Computed values

formula	space group	system	theory	electronic DOS in a window of about ±0.4 eV centered on the Fermi energy [states/eV per atom]
In$_5$AlAs$_6$	No. 71	on the lattice of In5AlSb6	GGA-PBE	0.475